Calculated properties

Within GGA-PBEsol, Au6NiBi (P4/mmm) (fixed Pd6NiBi cell) is found to have a mean distance to the nearest neighbour of 2.694 Å and a mean distance from the Au site to its 12 nearest neighbours of 2.783 Å.

Within r²SCAN, CuPd5Cd2 (I4/mmm) (fixed AgPd5Cd2 cell) is found to have a mean distance to the nearest neighbour of 2.803 Å and a mean distance from the Cu site to its 12 nearest neighbours of 2.851 Å.

Within HSE, an ultrathin sheet of Ga2Si2P3Br3 is found to have a mean distance to the nearest neighbour of 2.234 Å, a height between the outermost atoms of 4.018 Å, a lattice constant a of 6.511 Å and a mean distance from the Ga site to its 3 nearest neighbours of 2.291 Å.

Within HSE, BaCu2O2 (I41/amd) (+3% biaxial strain in the (110) plane, other dimensions held) is found to have a mean distance to the nearest neighbour of 2.034 Å, a shortest distance from O to its first shell of neighbours of 1.857 Å and a longest distance from O to its first shell of neighbours of 1.857 Å.

Within r²SCAN, LaCoSi2 (Cmcm) (fixed LaRhSi2 cell) is found to have a mean distance to the nearest neighbour of 2.559 Å and a mean distance from the Co site to its 5 nearest neighbours of 2.403 Å.

ZrNi3Ge2Si2 (Pm) (+5.4% [010]/[100] shear strain) was studied in r²SCAN, where its mean distance to the nearest neighbour equals 2.347 Å and its shortest distance from Ni to its first shell of neighbours equals 2.222 Å.

Within GGA-PBEsol, Pd3Mn7 (C2/m) (fixed Pd3Ni7 cell) (remark: doubtful) is found to have a mean distance to the nearest neighbour of 2.496 Å and a mean distance from the Mn site to its 12 nearest neighbours of 2.549 Å.

Mg2GaO4 (I4/mmm) (on the lattice of Mg2AlO4) was studied in r²SCAN, where its mean distance to the nearest neighbour equals 1.846 Å and its mean distance from the Ga site to its 6 nearest neighbours equals 1.854 Å.

Sr2N (strontium subnitride) (R-3m) (fixed Ca2N cell) was studied in r2SCAN+D3(BJ), where its mean distance to the nearest neighbour equals 2.480 Å and its mean distance from the Sr site to its 3 nearest neighbours equals 2.480 Å.

Sn2PtSe6 (P-3m1) (on the lattice of Sn2PtS6) was studied in r2SCAN+rVV10, where its mean distance to the nearest neighbour equals 2.593 Å and its mean distance from the Se site to its 3 nearest neighbours equals 2.593 Å.

Within GGA-PBEsol, MnN (manganese mononitride) (I4/mmm) (+2% (001) biaxial strain, out-of-plane dimension fixed) is found to have a mean distance to the nearest neighbour of 2.021 Å, a shortest distance from N to its first shell of neighbours of 2.021 Å and a longest distance from N to its first shell of neighbours of 2.094 Å.

YAg3Sb2 (P-3m1) (on the lattice of LaAg3Sb2) was studied in GGA-PBEsol, where its mean distance to the nearest neighbour equals 2.890 Å and its mean distance from the Y site to its 6 nearest neighbours equals 3.158 Å.

Within r²SCAN, Sc3IrO6 (R-3) (+1% (0001) biaxial strain, out-of-plane dimension fixed) is found to have a mean distance to the nearest neighbour of 2.079 Å, a shortest distance from Ir to its first shell of neighbours of 2.070 Å and a longest distance from Ir to its first shell of neighbours of 2.104 Å.

SrLaCu2Al12 (I4/mmm) (fixed SrLaCu2Ga12 cell) was studied in r²SCAN, where its mean distance to the nearest neighbour equals 2.619 Å and its mean distance from the Al site to its 5 nearest neighbours equals 2.565 Å.

Within r²SCAN, Pb6Mg2TeSSe6 (I4mm) (on the lattice of Pb6Cd2TeSSe6) is found to have a mean distance to the nearest neighbour of 2.871 Å and a mean distance from the Mg site to its 6 nearest neighbours of 2.963 Å.

Within r²SCAN, NbPd2Al (P63/mmc) (on the lattice of HfPd2Al) is found to have a mean distance to the nearest neighbour of 2.634 Å and a mean distance from the Nb site to its 8 nearest neighbours of 2.838 Å.

Sn4Cd2S3Te3 (Pm) (fixed Sn4Ge2S3Te3 cell) was studied in GGA-PBEsol, where its mean distance to the nearest neighbour equals 2.825 Å and its mean distance from the Cd site to its 6 nearest neighbours equals 2.900 Å.

Within HSE, Cu2GeSSe2 (Cmc21) (+3.38% [100]/[010] shear strain) is found to have a mean distance to the nearest neighbour of 2.313 Å, a shortest distance from Cu to its first shell of neighbours of 2.305 Å and a longest distance from Cu to its first shell of neighbours of 2.472 Å.

IrCu6 (R-3m) (+1% strain along the [0001] axis, no transverse cell relaxation) was studied in r²SCAN, where its mean distance to the nearest neighbour equals 2.449 Å, its shortest distance from Ir to its first shell of neighbours equals 2.532 Å and its longest distance from Ir to its first shell of neighbours equals 2.863 Å.

Within r²SCAN, ordered ScP0.5Sb0.5 (P63/mmc) (fixed Sc2PBi cell) is found to have a mean distance to the nearest neighbour of 2.772 Å and a mean distance from the Sb site to its 6 nearest neighbours of 2.963 Å.

Within r²SCAN, Y4Hf3 (I4/mmm) (+3% (001) biaxial strain, out-of-plane dimension fixed) is found to have a mean distance to the nearest neighbour of 3.302 Å, a shortest distance from Hf to its first shell of neighbours of 3.117 Å and a longest distance from Hf to its first shell of neighbours of 3.503 Å.

Li3NbS2Se2 (Cmm2) (+1.6% (100) biaxial strain, out-of-plane dimension fixed) was studied in HSE, where its mean distance to the nearest neighbour equals 2.393 Å, its shortest distance from Nb to its first shell of neighbours equals 2.261 Å and its longest distance from Nb to its first shell of neighbours equals 2.390 Å.

Within r²SCAN, MgLa2NiIn (P4/mmm) (+4.5% [110]/[001] shear strain) is found to have a mean distance to the nearest neighbour of 2.777 Å, a shortest distance from La to its first shell of neighbours of 2.650 Å and a longest distance from La to its first shell of neighbours of 2.650 Å.

Ti2S3 (R-3c) (on the lattice of V2S3) was studied in r²SCAN, where its mean distance to the nearest neighbour equals 2.340 Å and its mean distance from the Ti site to its 6 nearest neighbours equals 2.357 Å.